tetragonal Al2GaPbPt12 [I4/mmm] by LDA -> electronic density of states near the Fermi level (within about 0.4 eV) 0.557 states/eV per atom
tetragonal ordered Na0.5Li0.5BeSb [P4mm] by PET-OMAD-S (machine-learned potential) -> mean atomic volume 20 Å³ per atom
HgZnS2 [P-4m2], In substituting for Hg, 1 in 8 by PET-OMat-S (machine-learned potential) -> energy of substitution -0.8 eV
rhombohedral NRhTi2 [R-3m], (11-20) surface, 5.8 Å thick film by r2SCAN -> electronic density of states near the Fermi level (within about 0.2 eV) 0.814 states/eV per atom
HfTa2Ge2 [P4/mbm], (100) surface, 13.9 Å film by r2SCAN -> surface energy σ 2.4 J/m2
tetragonal Br2Cl4NbRb2 [I4/mmm] by vdW-DF-cx -> formation energy -2.0 eV per atom
monoclinic MgMn4O8 [C2], N substitutional on O (site 4 of 4), 1 out of 16 by PBEsol -> M_tot per cell 1 μ_B, maximum site-projected spin moment 3.113 μ_B
orthorhombic Ni4Pd5 [Immm] by r2SCAN -> mean atomic volume 13 Å³ per atom
CuAg3Hg2Sn2S4Se4 [P1] by HSE06 (remark: doubtful: it includes the strain energy of another functional's geometry) -> ΔE_mix vs. P1 Cu2HgSnS2Se2 and P1 Ag2HgSnS2Se2 8.954 meV atom⁻¹
Li4Sr4AsP3 [Pm] by PET-OMAD-S (machine-learned potential) -> mean atomic volume 21 Å³ per atom
tetragonal Mg2Si [P4/nmm], (100) surface, 8.3 Å thick film by PBEsol -> workfunction 3.7 eV
orthorhombic CoPt5W2 [Amm2] by PBEsol -> formation energy -0.2 eV per atom
HfZrNb3MoN6 [Amm2] by r2SCAN -> electronic density of states near the Fermi level (within about 0.4 eV) 0.331 states/eV per atom, ΔE_mix vs. Amm2 Hf2Nb3MoN6 and Amm2 Zr2Nb3MoN6 1.923 meV atom⁻¹
tetragonal AuIn3Mg12 [P4/mmm], neutral Mg vacancy (site 2 of 5), 32 atoms per supercell, pure elements as reference by PBEsol -> defect formation enthalpy ΔHf 0.8 eV
orthorhombic Co6Fe2GeMn3 [Imm2] by PET-OMat-S (machine-learned potential) -> G_Hill 89.87 GPa, isotropic Young's modulus in the Voigt–Reuss–Hill (VRH) scheme 229.1 GPa, maximum phonon frequency at Γ (simulation cell) 292.6 cm^-1, ΔE_mix vs. Immm Mn5Co6Ge and Immm Fe5Co6Ge -5.779 meV atom⁻¹, Hill-averaged Poisson ratio 0.275, polycrystalline longitudinal sound velocity 5.909 km/s
tetragonal BaGaZn3 [I4mm], (100) surface, 4.5 Å thick film by HSE12s -> computed energy gap 0.0 eV
tetragonal IrRh8 [I4/mmm] by PBEsol -> lowest zone-center optical phonon frequency (negative if imaginary) 139.3 cm^-1
orthorhombic Ga2La5 [Ibam] by r2SCAN -> a-axis length 8.147 angstrom, cell parameter along the b axis 15.28 angstrom, c lattice constant 6.835 angstrom, mass density 6.512 g/cm3, nearest-neighbor distance averaged over all atoms 3.205 angstrom, closest atom–atom distance 3.138 angstrom
trigonal Mo4Nb3W2 [P-3m1], (10-10) surface, 3.9 Å thick film by r2SCAN+SOC (remark: doubtful) -> electronic density of states near the Fermi level (within about 0.2 eV) 0.865 states/eV per atom
tetragonal O4V2Zn, Mn substitutional on vanadium, 1 out of 8 by r2SCAN (remark: doubtful: the run may have ended in a false, metastable or unconverged electronic or spin state) -> electronic density of states near the Fermi level (within about 0.4 eV) 0.319 states/eV per atom
post-perovskite CaIrO3, Bi substitutional on Ir, 1 out of 6 by HSE06 -> electronic density of states near the Fermi level (within about 0.4 eV) 0.215 states/eV per atom
monoclinic N8Sc5Y3 [Cm], S substitutional on N (site 4 of 8), 1 out of 16 by HSE06 -> computed max. energy gap near EF 0.882 eV, computed electronic gap between occupied and empty levels 0.000 eV
tetragonal AuGa7La2 [P-4m2], neutral interstitial He, 30-atom supercell by r2SCAN -> electronic density of states near the Fermi level (within about 0.4 eV) 0.266 states/eV per atom
Mg2Fe3P [R-3m], Zn substituting for Fe, 1 in 12 by LDA (remark: not the ground state) -> electronic density of states near the Fermi level (within about 0.4 eV) 0.801 states/eV per atom, spin polarization near EF -37.18 %, M_tot per cell 18.06 μ_B, maximum site-projected spin moment 1.846 μ_B
orthorhombic CuGeO3 by r2SCAN+rVV10 (remark: doubtful: it includes the strain energy of another functional's geometry) -> formation energy -1.4 eV per atom
tetragonal Nb5Se4 [I4/m], (101) surface, 12.9 Å thick film by MACE-MPA-0 (machine-learned potential) -> surface energy σ 1.2 J/m2
cubic Laves phase Co2Nb by rMS-RPBEl -> electronic density of states near the Fermi level (within about 0.4 eV) 1.437 states/eV per atom
Cd2Ta2O7 [Fd-3m] by TASK -> computed energy gap 3.6 eV; vs observed: band gap = 3.35 eV
Ag6Al, (101) film, about 9 Å thick ({771} on the underlying cubic axes), with Au for the outermost Ag by HISS -> workfunction 4.3 eV
monoclinic ordered Mg0.5Zn0.5S0.5Se0.5 [Cm] by HSE06 -> a-axis length 14.81 angstrom, cell parameter along the b axis 4.019 angstrom, c lattice constant 9.570 angstrom, mass density 3.635 g/cm3, nearest-neighbor distance averaged over all atoms 2.407 angstrom, lattice parameter β (conventional cell) 105.0 deg
RuRh4 [I4/m], (001) surface, 7.5 Å film by mBEEF (remark: doubtful: it includes the strain energy of another functional's geometry) -> surface energy σ 2.7 J/m2
Sc5RhAg4 [P4/mmm], Ta substituting for Sc (next to 8 Ag), 1 in 20 by PBEsol -> electronic density of states near the Fermi level (within about 0.4 eV) 0.904 states/eV per atom